formula; space group; functional; remark; HSE06 mean altermagnetic band splitting [eV]
TiRuO4; P21/c; a test of r2SCAN+U's magnetic order (no splitting calculated); not an altermagnet; 0.000
orthorhombic LaTiO3; Pnma; HSE06; -; 0.009
Mn2V2O7 (manganese(II) pyrovanadate); #43; a test of r2SCAN+U's magnetic order (no splitting calculated); not an altermagnet, but too close in energy to one to be ranked; 0.000
K2CuMn2(SH)S3; #8; a study of an altermagnet's splitting in HSE06 (with r2SCAN's k-mesh correction); from a coarse k-mesh; 0.097